[r2SCAN+rVV10] phosphosilicate glass with one P to eight Si (modelled as Si32P4O74), reaction P-O + H2 → P-H + H-O of one molecule with one P-O bond, at one 1.59 Å bond picked as typical, with the attacked P bonded to 4 O, and the leaving O to 2 P at an angle of 133° to the bond, with the molecule beside it, before it reacts (remark: the glass is a bond-switching model): separation between the P under attack and the departing O = 1.59 Å, interatomic distance from the attacked P center to the attacking H of the reacting molecule = 3.77 Å, distance between the attacking H of the molecule and the transferred H = 0.75 Å, leaving O–transferred H separation = 2.92 Å